First-principles data

We ran r2SCAN meta-GGA on La<sub>4</sub>Ti<sub>2</sub>SnO<sub>12</sub> (R-3) and found that its density ρ is 6.62 g/cc, its E<sub>hull</sub> (compound itself excluded from the hull) is 36 meV/atom and its atomization energy per atom is 6.65 eV per atom.
When Nb<sub>5</sub>Rh (C2/m) is calculated with r2SCAN meta-GGA, the density ρ is 9.13 g/cc, the E<sub>hull</sub> (compound itself excluded from the hull) is 57 meV/atom, the atomization energy per atom is 6.43 eV per atom and the total density of states (TDOS) at E<sub>F</sub> is 0.68 per eV per atom.
We ran r2SCAN meta-GGA on Y3AlO (Pm-3m) and found that its formation enthalpy is -1.48 eV per atom.
We ran r2SCAN meta-GGA on Pd<sub>7</sub>Au<sub>4</sub>Cd (P-1) and found that its bulk modulus B is 164 GPa.
We ran r2SCAN meta-GGA on a (201) slab of NiIrP (Pnma) (without spin polarization) and found that its workfunction is 5.08 eV.
In experiments on Nb2O5 (phase not stated), the density is 4.7 g/cm³ and the cohesive energy is 6.85 eV per atom (atomization enthalpy at 298 K, from measured heats, thermochemical cycle). We ran r2SCAN+rVV10 on N-Nb2O5 (C2/m) and found that its density ρ is 4.49 g/cc, its E<sub>hull</sub> (compound itself excluded from the hull) is 26 meV/atom and its atomization energy per atom is 6.88 eV per atom.
We ran strained cells' levels (r2SCAN, without spin-orbit coupling) on Cu<sub>2</sub>ZnGeTeS<sub>3</sub> (P1) (temperature: 900, bands: hse06, carriers: electrons, doping: 19) and found that its CBM deformation potential E<sub>def</sub> is 5.2 eV.
We ran r2SCAN+rVV10 on a (001) slab of Sc<sub>5</sub>Ga<sub>2</sub>Sb (Cmcm) and found that its surface energy per unit area is 1.41 J/m2.